* Mo3Si (Pm-3n), vacancy-assisted Ga migration, Mo-substitutional, in a pair with V_Mo, rich limits at Δμi = 0 or zero vacancy formation energy, whichever is reached first, without other compounds: RPBE on r²SCAN geometries (remark: the same calculation in r2SCAN missed its lab check; an upper bound; diffusion in real samples may be far faster) activation energy of diffusion with equilibrium vacancies (Mo-rich) 3.64 eV, activation energy of diffusion with equilibrium vacancies (Si-rich) 3.24 eV
* CW (P-6m2), vacancy-assisted Y migration, W-substitutional, in a pair with V_W, rich limits at Δμi = 0 or zero vacancy formation energy, whichever is reached first, without other compounds: RPBE on r²SCAN geometries (remark: the same calculation in r2SCAN missed its lab check; may not be converged with the cell's size; diffusion in real samples may be far faster) activation energy of diffusion with equilibrium vacancies (W-rich) 8.83 eV, activation energy of diffusion with equilibrium vacancies (C-rich) 8.42 eV
* NbN (P-6m2), Sb migration by the vacancy mechanism, on Nb's site, paired with a vacancy of Nb, rich limits set by the pure elements or spontaneous vacancies, ignoring other compounds: PBEsol on r²SCAN geometries (remark: the same calculation in r2SCAN missed its lab check; diffusion in real samples may be far faster) activation energy of diffusion with equilibrium vacancies (Nb-rich) 6.47 eV, activation energy of diffusion with equilibrium vacancies (N-rich) 3.80 eV
* W (Pm-3n), vacancy-assisted Ag migration, replacing tungsten, with a tungsten-site vacancy as its partner: RPBE on r²SCAN geometries (remark: the same calculation in r2SCAN missed its lab check on differences between solutes) activation energy of diffusion with equilibrium vacancies 6.01 eV, activation energy of diffusion at a fixed vacancy concentration 2.54 eV
* ZrSi2 (Cmcm), Re migration by the vacancy mechanism, on Zr's site, paired with a vacancy of Zr, axes c < a < b, rich limits set by the pure elements or spontaneous vacancies, ignoring other compounds: RPBE on r²SCAN geometries (remark: the same calculation in r2SCAN missed its lab check; an upper bound; diffusion in real samples may be far faster) activation energy of diffusion with equilibrium vacancies (Zr-rich) 6.50 eV, activation energy of diffusion with equilibrium vacancies (Si-rich) 4.84 eV
* AlCV2 (P63/mmc), vacancy-assisted Na migration, replacing aluminum, with an aluminum-site vacancy as its partner: DFT (r2SCAN) (remark: this method missed its lab check; diffusion in real samples may be far faster) activation energy of diffusion with equilibrium vacancies (against bulk Al) 3.90 eV
* MoN (Pnma), Pt migration by the vacancy mechanism, on Mo's site, paired with a vacancy of Mo, axes b < c < a, rich limits set by the pure elements or spontaneous vacancies, ignoring other compounds: DFT (r2SCAN) (remark: this method missed its lab check; the perfect host can distort, which makes this less sure; a structure wasn't relaxed in its final electronic state; diffusion in real samples may be far faster) activation energy of diffusion with equilibrium vacancies (Mo-rich) 2.99 eV, activation energy of diffusion with equilibrium vacancies (N-rich) 1.97 eV
* Al2Au (Fm-3m), vacancy-assisted Sb migration, Al-substitutional, in a pair with V_Al, rich limits at Δμi = 0 or zero vacancy formation energy, whichever is reached first, without other compounds: DFT (r2SCAN) (remark: this method missed its lab check; diffusion in real samples may be far faster) activation energy of diffusion with equilibrium vacancies (Au-rich) 1.93 eV, activation energy of diffusion with equilibrium vacancies (Al-rich) 2.66 eV
* AlSc (Pm-3m), vacancy-assisted Li migration, Sc-substitutional, in a pair with V_Sc, rich limits at Δμi = 0 or zero vacancy formation energy, whichever is reached first, without other compounds: optB86b-vdW on r²SCAN geometries (remark: the same calculation in r2SCAN missed its lab check; the whole cell distorts, so it may depend on the cell's size; an upper bound; diffusion in real samples may be far faster) activation energy of diffusion with equilibrium vacancies (Sc-rich) 2.79 eV, activation energy of diffusion with equilibrium vacancies (Al-rich) 1.84 eV
* AlCTi2 (P63/mmc), vacancy-assisted Cd migration, replacing aluminum, with an aluminum-site vacancy as its partner: PBEsol on r²SCAN geometries (remark: the same calculation in r2SCAN missed its lab check; diffusion in real samples may be far faster) activation energy of diffusion with equilibrium vacancies (against bulk Al) 3.74 eV
* RuSi (Pm-3m), vacancy-assisted Ti migration, Ru-substitutional, in a pair with V_Ru, rich limits at Δμi = 0 or zero vacancy formation energy, whichever is reached first, without other compounds: DFT (r2SCAN) (remark: this method missed its lab check; an upper bound; sensitive to the numerical settings; diffusion in real samples may be far faster) activation energy of diffusion with equilibrium vacancies (Ru-rich) 4.59 eV, activation energy of diffusion with equilibrium vacancies (Si-rich) 4.32 eV
* NV (P-6m2), vacancy-assisted Ca migration, at a V lattice site with a paired V vacancy, rich limits bounded by the pure elements or by spontaneously forming vacancies, no competing compounds included: RPBE on r²SCAN geometries (remark: the same calculation in r2SCAN missed its lab check; a structure wasn't relaxed in its final electronic state; diffusion in real samples may be far faster) activation energy of diffusion with equilibrium vacancies (V-rich) 5.70 eV, activation energy of diffusion with equilibrium vacancies (N-rich) 3.75 eV